| Formula | Space group | System | Functional | Remark | Result |
|---|---|---|---|---|---|
| L10 AuCu | P4/mmm | Pt substituting for Au, 1 in 16 | LDA | doubtful: it includes the strain energy of another functional's geometry | energy of substitution -0.27 eV |
| CaMgSe₂ | Amm2 | - | MS1 | doubtful: the cell and its end members may not have kept one structure | alloy formation enthalpy from the P63mc parent compounds MgSe and CaSe 58.34 meV atom⁻¹ |
| In5P4Sb | - | (010) film, about 11 Å thick ({110} on the underlying cubic axes), with As for the outermost P | PBEsol | - | mean nearest-neighbor separation 2.575 angstrom; out-of-plane distance between the outermost atoms 9.310 angstrom; separation between a replacement atom and the closest atom in the rest of the thin film 2.604 angstrom |
| Ba₃Y₄O₉ | R3 | substitutional Au impurity at the Y site (AuY) (site 2 of 4), 1 out of 8 | PBEsol | doubtful: the cell's symmetry or starting geometry may have kept it from a lower structure | total spin magnetic moment of the cell 2 Bohr magnetons; maximum spin magnetic moment on a single atom 0.702 Bohr magnetons |